DFT results

Zr-Co-Ni compound Zr4CoNi (I422), (100)-oriented surface, slab thickness = 12.7 Å | PBEsol | surface energy γ 2.1 J m⁻²
Tl2Cu2GeTe4(110) surface (Fmm2), slab thickness = 16.5 Å | MACE-MPA-0 (machine-learned potential) | surface energy γ 0.1 J m⁻²
Ta-Rh-Ni-Cu compound TaRhNiCu (I-4m2), (100)-oriented surface, slab thickness = 5.7 Å | r2SCAN | surface energy γ 2.8 J m⁻²
SrS3 (strontium trisulfide) (P-421m), (100)-oriented surface, slab thickness = 16.6 Å | PET-MAD-S 1.6 (machine-learned potential) | surface energy γ 0.4 J m⁻²
Ti-Co-Cu compound Ti5Co6Cu (Immm), (001)-oriented surface, slab thickness = 18.1 Å | BEEF-vdW (remark: doubtful: it includes the strain energy of another functional's geometry) | surface energy γ 2.1 J m⁻²
Pt-Pd compound Pt2Pd7 (P-62m), (10-10)-oriented surface, slab thickness = 13.1 Å | PBEsol | surface energy γ 1.7 J m⁻²
Mg2SnSiP4(100) surface (I-4), slab thickness = 8.7 Å | r2SCAN | surface energy γ 1.1 J m⁻²
Ba-Ag-Ga compound BaAgGa3 (I4mm), (100)-oriented surface, slab thickness = 4.5 Å | HSE06 (remark: doubtful: it includes the strain energy of another functional's geometry) | surface energy γ 0.8 J m⁻²
Cd3ZnS2Te2(11-20) surface (P3m1), slab thickness = 6.4 Å | HSE06 | surface energy γ 0.3 J m⁻²
RbScO2 (rubidium scandium oxide) (I-42d), (110)-oriented surface, slab thickness = 4.2 Å | HISS (remark: doubtful: it includes the strain energy of another functional's geometry) | surface energy γ 1.1 J m⁻²
Rb2Te5 (rubidium telluride) (C2/m), (001)-oriented surface, slab thickness = 10.2 Å | PET-MAD-S 1.6 (machine-learned potential) | surface energy γ 0.2 J m⁻²
InAl3P3Sb (R3m), (11-20) surface, 8.1 Å film | optPBE-vdW (remark: doubtful: it includes the strain energy of another functional's geometry) | surface energy γ 0.7 J m⁻²
Rh-Pd-Zn compound Rh2PdZn3 (P4/mmm), (101)-oriented surface, slab thickness = 11.3 Å | r2SCAN | surface energy γ 2.0 J m⁻²
Ni3GeSe4(100) surface (I-42m), slab thickness = 8.1 Å | vdW-DF-cx (remark: doubtful: it includes the strain energy of another functional's geometry) | surface energy γ 0.7 J m⁻²
Zr-Ru-Pd compound Zr6Ru5Pd (Immm), (001)-oriented surface, slab thickness = 6.9 Å | HSE06 (remark: doubtful: it includes the strain energy of another functional's geometry) | surface energy γ 2.3 J m⁻²
K-Au-Sn compound KAu3Sn3 (Pmmn), (100)-oriented surface, slab thickness = 4.7 Å | HSE06 (remark: doubtful: it includes the strain energy of another functional's geometry) | surface energy γ 0.4 J m⁻²
Pt-Pd compound PtPd5 (C2/m), (100)-oriented surface, slab thickness = 9.0 Å | HSE06 (remark: doubtful: it includes the strain energy of another functional's geometry) | surface energy γ 1.4 J m⁻²
Rb4GaI5 (I4), (100) surface, 16.9 Å film | r2SCAN | surface energy γ 0.1 J m⁻²
HfZrSn2S8 (hafnium zirconium tin sulfide) (I-4m2), (100)-oriented surface, slab thickness = 12.5 Å | PET-MAD-S 1.6 (machine-learned potential) | surface energy γ 0.3 J m⁻²
CsOsNO3(010) surface (Pnma), slab thickness = 10.9 Å | MACE-MPA-0 (machine-learned potential) | surface energy γ 0.2 J m⁻²
Ag-Cu-Sn compound Ag2CuSn (Pmmn), (100)-oriented surface, slab thickness = 4.6 Å | r2SCAN | surface energy γ 0.8 J m⁻²
MgZnSe2 (magnesium zinc selenide) (Pmn21), (100)-oriented surface, slab thickness = 10.2 Å | r2SCAN | surface energy γ 0.5 J m⁻²
Nb-V-Pt compound Nb3V3Pt2 (R32), (10-10)-oriented surface, slab thickness = 6.1 Å | vdW-DF (remark: doubtful: it includes the strain energy of another functional's geometry) | surface energy γ 2.5 J m⁻²
CaC6 (calcium carbide) (R-3m), (10-10)-oriented surface, slab thickness = 5.0 Å | HSE06 (remark: doubtful: it includes the strain energy of another functional's geometry) | surface energy γ 2.7 J m⁻²
Ta5W2 (R-3m), (0001) surface, 19.5 Å film | HISS (remark: doubtful: it includes the strain energy of another functional's geometry) | surface energy γ 3.8 J m⁻²
Pt-Au-Sn compound Pt2AuSn6 (P-31m), (10-10)-oriented surface, slab thickness = 5.8 Å | PBEsol | surface energy γ 0.9 J m⁻²
ScSH (P-6m2), (11-20) surface, 6.9 Å film | HSE03 (remark: doubtful: it includes the strain energy of another functional's geometry) | surface energy γ 1.1 J m⁻²
Ag2AsSe3(100) surface (Imm2), slab thickness = 9.1 Å | LDA (remark: doubtful: it includes the strain energy of another functional's geometry) | surface energy γ 0.3 J m⁻²
La6AlSb2 (lanthanum aluminum antimonide) (P-62m), (10-10)-oriented surface, slab thickness = 7.3 Å | r2SCAN | surface energy γ 0.9 J m⁻²
Ca-Mg-La compound CaMg5La2 (I4/mmm), (100)-oriented surface, slab thickness = 12.4 Å | r2SCAN | surface energy γ 0.7 J m⁻²
V4AlC2P (P-6m2), (11-20) surface, 7.4 Å film | r2SCAN | surface energy γ 2.8 J m⁻²
Nb2WSi2 (P4/mbm), (100) surface, 9.8 Å film | PET-OMat-S (machine-learned potential) | surface energy γ 2.3 J m⁻²